Simulation summary

Compound; Space group; Functional; Theoretical band gap [eV]; observed
wurtzite aluminum arsenide; -; HSE06+D3; 2.38; AlAs (F-43m): band gap 2.16 eV (298 K)
Tl2MgNiAl14F48; R3m; HSE06; 6.71; -
Be3AlPSe3; Pmn21; HSE06; 2.55; -
ordered PbHf0.75Ti0.25O3; Pm, No. 6; HSEsol; 3.82; -
MgIn2O4; P4122; HSE06; 3.05; -
InSi2P; Pmn21; r²SCANh; 1.45; -
Cd2Si3Se7S; P1, No. 1; r²SCAN; 2.36; -
molybdenum dichloride dioxide (MoO2Cl2); Fmm2, No. 42; HSE06; 3.27; -